CuAl$_5$(001) (P2/m, no. 10), 20.0-Å-thick slab
functional: PBEsol
remark: doubtful: it includes the strain energy of another functional's geometry
surface energy: 0.91 J/m^2